Simulation summary

Formula & Space group & System & Theory & Average nearest-neighbour interatomic distance [Å] & Distance between the top and bottom atomic planes of the slab [Å] & Shortest interatomic distance [Å] \\
\hline
BaCu2Sb2 & P4/nmm & (100) surface, 9.3 Å film & r2SCAN & 2.766 & 7.334 & 2.568 \\